{"formula": "TaSn3SSe7", "sg": "Pm", "xc": "HSE06+D3(BJ)", "remark": "doubtful: it includes the strain energy of another functional's geometry", "ΔHf [eV per atom]": -0.54}
{"formula": "WTiSiGe3", "sg": "C2, no. 5", "xc": "HSE06", "remark": "doubtful: it includes the strain energy of another functional's geometry", "ΔHf [eV per atom]": -0.20}
{"formula": "Al2ScCd", "sg": "I4/mmm, no. 139", "xc": "LDA", "remark": "doubtful: it includes the strain energy of another functional's geometry", "ΔHf [eV per atom]": -0.35}
{"formula": "AgAuCuSn", "sg": "P21/m, no. 11", "xc": "HSE06", "remark": "doubtful: it includes the strain energy of another functional's geometry", "ΔHf [eV per atom]": -0.03}
{"formula": "Ti5Ir6Zn", "sg": "Immm, no. 71", "xc": "r2SCAN+D3(BJ)-ATM", "ΔHf [eV per atom]": -0.89}
{"formula": "Au12InSb3", "sg": "Fmm2, no. 42", "xc": "HSE06", "remark": "doubtful: it includes the strain energy of another functional's geometry", "ΔHf [eV per atom]": 0.01}
{"formula": "Ir3Zn7", "sg": "C2/m, no. 12", "xc": "MACE-MPA-0 (machine-learned potential)", "ΔHf [eV per atom]": -0.20}
{"formula": "ordered Cu2ZnSiS3Te0.5Se0.5", "sg": "Pm, no. 6", "xc": "r2SCAN", "remark": "doubtful: it includes the strain energy of another functional's geometry", "ΔHf [eV per atom]": -0.56}
{"formula": "Zr6Se3S", "sg": "Amm2", "xc": "r2SCAN+rVV10", "remark": "doubtful: it includes the strain energy of another functional's geometry", "ΔHf [eV per atom]": -1.29}
{"formula": "Ba8CuGa2", "sg": "C2/m, no. 12", "xc": "vdW-DF3-opt2", "remark": "doubtful: it includes the strain energy of another functional's geometry", "ΔHf [eV per atom]": -0.15}
{"formula": "MnNiP", "sg": "P4/nmm, no. 129", "xc": "MS-B86bl", "remark": "doubtful: it includes the strain energy of another functional's geometry", "ΔHf [eV per atom]": -0.49}
{"formula": "Ag4Au4Sn", "sg": "Imm2, no. 44", "xc": "MS-B86bl", "ΔHf [eV per atom]": -0.07}